Computed values

| Formula | Symmetry | Method | Result |
|---|---|---|---|
| (1 1 1)-oriented MgMo3B8 surface | C2/m | DFT-r2SCAN | surface energy per unit area 1.82 J/m² |
| Ta4CN3 | C2 | DFT-r2SCAN | heat of formation -1.09 eV per atom |
| ScCo3B2 | P6/mmm | DFT-PBEsol | heat of formation -0.61 eV per atom |
| GeTe | P63mc | a fit to the RPA's screening (on r²SCAN's bands) | reciprocal screening length 1.08 Å⁻¹ |
| Sc2TiO5 | P1 | r²SCAN, of the electrons alone, at long wavelengths | linear birefringence 0.034; refraction index 2.084 |
| pyrite-type GeN2 | - | DFT-r2SCAN | energy of the next band above the CBM at the same k-point, relative to the CBM 1.46 eV; smallest separation ΔE_min to the next band for near-edge hole states 0.00 eV; lowest hole effective mass in any crystal direction 0.56 mₑ; highest hole effective mass in any crystal direction 0.56 mₑ; splitting between the spin-up and spin-down valence band maxima 0.00 eV; energy separation between the highest and second-highest valence bands at the VBM k-point 0.00 eV |
| SrGeN2 | Pbca | DFT-r2SCAN | theoretical density 5.10 g/cm3; cohesive energy 4.51 eV per atom |
| NiFeTi3Mo17S39 | P1 | DFT-r2SCAN | incompressibility 54 GPa |